First-principles data

single C atom inserted into amorphous WN, averaged over cells, highest saddle of the easiest percolating path by r2SCAN (remark: a learned potential made the glass) -> r_min from C to the host 1.70 Å, C coordination number 4.7